formula & space group & case & theory & remark & [E(slab + n O) − E(slab) − (n/2) E(O2)]/n without ZPE [eV] \\
\hline
TiSi2 & #70 & isolated 0.87 nm thick (111) slab, with a the shortest axis and c the longest, 14 atomic layers, both faces Si-terminated and cut 0.28 Å above the next Si layer, with 4.4 O atoms/nm² adsorbed in an ordered layer on the top face & DFT (r2SCAN) & not checked against measurements; partly reconstructed from the ideal cut; for the clean film: partly reconstructed from the ideal cut & -3.88 \\